Calculated properties

TaMn2Ge [P4/mmm]
functional: HSE06
remark: doubtful: it includes the strain energy of another functional's geometry
formation energy from the elements: 0.50 eV atom⁻¹

PdAg2F5 [C2/c], (100) face, 10.0 Å thin film
functional: HISS
WF: 6.35 eV